First-principles data

Cs3SiF7 (P4/mbm) | DFT (r2SCAN) | dNN(Si–F): 1.70 Å | dNN(Cs–F): 2.99 Å
CaGa₂Al₆ (P4/mmm) | DFT (r2SCAN) | NN Ga–Ga separation: 2.48 Å | dNN(Ga–Al): 2.61 Å | NN Al–Al separation: 2.84 Å | dNN(Ca–Ga): 3.15 Å
KMnAmWO₆ (P2₁) | r2SCAN+U | dNN(W–O): 1.84 Å | dNN(Mn–O): 2.12 Å | dNN(Am–O): 2.40 Å | dNN(K–O): 2.59 Å
La₂ScGa (P2₁/m) | DFT (r2SCAN) | dNN(Sc–Ga): 2.91 Å | dNN(La–Ga): 3.13 Å
Sr₃Mn₂Cu₂As₄ (P-3m1) | DFT (r2SCAN) | dNN(Cu–As): 2.46 Å | dNN(Mn–As): 2.52 Å | dNN(Sr–As): 3.16 Å
Mn₃P (Cmcm) | DFT (r2SCAN) | dNN(Mn–P): 2.37 Å
Am(CN₂)Cl (P2₁/m) | DFT (r2SCAN) | dNN(C–N): 1.21 Å | dNN(Am–N): 2.48 Å | dNN(Am–Cl): 2.99 Å
Al9Si2O16(BO3) (Cm) | DFT (r2SCAN) | dNN(B–O): 1.36 Å | dNN(Si–O): 1.58 Å | dNN(Al–O): 1.72 Å